rhombohedral Ni3Se2 [R32] by DFT-r2SCAN => excess of occupied over unoccupied states in the immediate vicinity of E_F 5 %, smaller of the densities of states just below and just above the Fermi level 0.39 per eV per atom
ThRu2Si2 [I4/mmm] by DFT-r2SCAN => excess of occupied over unoccupied states in the immediate vicinity of E_F 15 %, smaller of the densities of states just below and just above the Fermi level 0.37 per eV per atom
NaRu2Ge2 [I4/mmm] by DFT-r2SCAN => excess of occupied over unoccupied states in the immediate vicinity of E_F 18 %, smaller of the densities of states just below and just above the Fermi level 0.45 per eV per atom